First-principles data

Crystal, Symmetry, Theory, Remark, First plasmon energy E_p (best-conducting or mean polarisation) [eV]
Ca3Ni2Sn7, Cmmm, "r2SCAN, for the best-conducting or the mean polarisation", above a zero of ε1 at 2.19 eV that is too damped to count, 13.52
TaGeSi, P3212, "r2SCAN, for the best-conducting or the mean polarisation", above a zero of ε1 at 0.83 eV that is too damped to count, 20.31
Hf5NbN6, C2/m, "r2SCAN, for the best-conducting or the mean polarisation", above a zero of ε1 at 0.61 eV that is too damped to count, 3.69
Sc3S4, R3m, "r2SCAN, for the best-conducting or the mean polarisation", above a zero of ε1 at 1.08 eV that is too damped to count, 7.91